{"formula": "Ta2WAu", "sg": "Fm-3m", "xc": "DFT (r2SCAN)", "modulus of rigidity (G) [GPa]": 61, "Young's modulus E [GPa]": 168}
{"formula": "Zr6Nb2C7", "sg": "P4332", "xc": "DFT (r2SCAN)", "modulus of rigidity (G) [GPa]": 157, "Young's modulus E [GPa]": 380}
{"formula": "TiSi39C40", "sg": "Cm", "xc": "DFT (r2SCAN)", "modulus of rigidity (G) [GPa]": 192, "Young's modulus E [GPa]": 448}
{"formula": "CeBiHf6Si8O32", "sg": "I-4", "xc": "DFT (r2SCAN)", "modulus of rigidity (G) [GPa]": 97, "Young's modulus E [GPa]": 253}
{"formula": "Pd6Sn5", "sg": "C2/c", "xc": "DFT (r2SCAN)", "modulus of rigidity (G) [GPa]": 37, "Young's modulus E [GPa]": 101}
{"formula": "Li2MgSiTe3Se", "sg": "Cm", "xc": "r2SCAN+rVV10", "modulus of rigidity (G) [GPa]": 13, "Young's modulus E [GPa]": 35}
{"formula": "K2ZnSnO3", "sg": "P2_13", "xc": "DFT (r2SCAN)", "modulus of rigidity (G) [GPa]": 10, "Young's modulus E [GPa]": 28}
{"formula": "Na2ZnGeS4", "sg": "Pc", "xc": "DFT (r2SCAN)", "modulus of rigidity (G) [GPa]": 12, "Young's modulus E [GPa]": 33}
{"formula": "Sr9Ge2S8", "sg": "P2", "xc": "DFT (r2SCAN)", "modulus of rigidity (G) [GPa]": 23, "Young's modulus E [GPa]": 57}
{"formula": "ZrBi3", "sg": "I4/mcm", "xc": "r2SCAN+D4", "modulus of rigidity (G) [GPa]": 9, "Young's modulus E [GPa]": 25}
{"formula": "Ti2Al3", "sg": "C2/m", "xc": "DFT (PBEsol)", "modulus of rigidity (G) [GPa]": 75, "Young's modulus E [GPa]": 185}
{"formula": "BaGeN2", "sg": "Cmce", "xc": "DFT (r2SCAN)", "modulus of rigidity (G) [GPa]": 28, "Young's modulus E [GPa]": 77}
{"formula": "Ti3ZnO", "sg": "Cmcm", "xc": "DFT (r2SCAN)", "modulus of rigidity (G) [GPa]": 98, "Young's modulus E [GPa]": 243}
{"formula": "Ca3AuSi4", "sg": "P-6", "xc": "DFT (r2SCAN)", "modulus of rigidity (G) [GPa]": 35, "Young's modulus E [GPa]": 87}
{"formula": "Zn2InGaAl2Sn2N8", "sg": "Pc", "xc": "r2SCAN+rVV10", "modulus of rigidity (G) [GPa]": 83, "Young's modulus E [GPa]": 215}
{"formula": "TlCO3", "sg": "R-3", "xc": "r2SCAN+rVV10", "modulus of rigidity (G) [GPa]": 17, "Young's modulus E [GPa]": 47}